compound, space group, case, functional, remark, result, experiment
C₄H₁₁NO₂Te, "Pmn2₁, orthorhombic", -, rVV10, -, bulk modulus K 13 GPa, -
Al₃Ga₃S₆Se₂Te, "Cm, monoclinic", +2% biaxial strain in the (001) plane, PBEsol, -, direction-averaged hole mass m_h (harmonic mean) 0.791 m_0; E(ε) − E(0) 3.873 meV per atom; direction-averaged in-plane stress σ_ip (positive for tension) 1.419 GPa, -
CaCoO₆Ru, "P-31m, trigonal", -, HSE06, "doubtful: the cells may be in different spin or electronic states, so their differences needn't come from the stated change", highest spin moment of any atom 1.294 μB, -
CoIrMnPb, "F-43m, cubic", -, PBEsol+SOC, -, net spin moment 1.26 μB per atom, -
Rb₃SeTaTe₃, "R3m, rhombohedral", -, PET-OMat-S (machine-learned potential), -, c44 6.75 GPa; Poisson's ratio (Voigt–Reuss–Hill average) 0.316; polycrystalline P-wave velocity 1.988 km/s; v_t (polycrystal) 1.030 km/s; θ_D from the mean sound velocity 97.34 K, -
americium(III) oxychloride, "P4/nmm, tetragonal", -, PBEsol+SOC, doubtful, theoretical E_gap 0.00 eV, -
silicon dioxide, "C2/m, monoclinic", -, TM, -, theoretical E_gap 6.13 eV, "SiO2 (amorphous, fused silica): band gap 8.9 eV"
AuHgSc, "Cmcm, orthorhombic", -, MACE-MPA-0 (machine-learned potential), -, volume 20.5 A^3/atom, -